At the r2SCAN+rVV10 level, a wurtzite Al0.86B0.14N(0001) thin-film capacitor with its top and bottom Cu(111) electrodes shorted together (tFE = 8 cation layers, ordered alloy (minority-cation zigzag chains), Cu (fcc) strained to the FE, abrupt interfaces, single domain) (remark: not checked against measurements; the electrode is strained by up to 6.1%) shows a zero-field out-of-plane polarisation of the structure at the film centre, referenced to the layered hexagonal structure of 136.4 μC cm⁻², an electric displacement at the centre of the film of 134.9 μC cm⁻² and a through-thickness strain in the middle of the film relative to bulk strained to the same in-plane lattice of 0.0 %.
According to PBEsol on HSE06 geometries, La_Hf-Al_Hf in monoclinic HfO2 (charge -1, spin 1/2, about C1 symmetry, nucleus: O with 3 Hf at 2.05 to 2.12 Å, 4.76 Å from the atom with the most spin) (remark: this charge is never the stable one) has a ¹⁷O A_iso of -4.02 MHz, a ¹⁷O anisotropic hfi parameter (A∥ − a)/2 of -4.52 MHz, a ¹⁷O NQCC of -0.42 MHz and a Voronoi spin population of the atom of 0.028 electrons.